Simulation summary

* Al–N(CH3)2 bond cleavage in Al(N(CH3)2)Cl* to AlCl* + N(CH3)2* on the Al-terminated (110) surface of D023-ZrAl3: rev-vdW-DF2 (remark: this method puts whole depositions too far uphill) energy of reaction with all species adsorbed separately 0.17 eV
* reaction Ru(acac)2(CO)2* + O* → Ru(acac)2(CO)* + CO2* on Ru(10-11), acac: acetylacetonate: r2SCAN+rVV10//rev-vdW-DF2 (remark: this method puts whole depositions too far uphill) energy of reaction with all species adsorbed separately 0.30 eV
* cleavage of SiH4* into SiH3* and H* on the (111) face of rhodium predosed with 2.5 Me-amd per square nanometre, 1.57 nm² cell, Me-amd: N,N'-dimethylacetamidinate: optB88-vdW//rev-vdW-DF2 (remark: not checked against measurements; it may split as it lands; a bond is so stretched that an adsorbate may be little more than its pieces) energy of reaction with all species adsorbed separately -2.34 eV
* reaction Al(CH3CH(CH2)CH3)2(Me-amd)* → Al(CH3CH(CH2)CH3)(Me-amd)* + CH3CH(CH2)CH3* on Al/Cu-terminated θ-CuAl2(101), Me-amd: N,N'-dimethylacetamidinate: rev-vdW-DF2 (remark: this method puts whole depositions too far uphill) energy of reaction with all species adsorbed separately -0.27 eV
* bond-breaking step HCOOH* → CHOH* + oxygen adatom on molybdenum (321) with a preadsorbed (CH3)3CN density of 3.0 nm⁻², periodic surface cell of 1.67 square nanometres: optB88-vdW//rev-vdW-DF2 (remark: not checked against measurements; the layer rearranges into a lower form than its reference; the layer has a lower arrangement that the search missed; the search may have missed a lower arrangement of the layer) energy of reaction with all species adsorbed separately -1.08 eV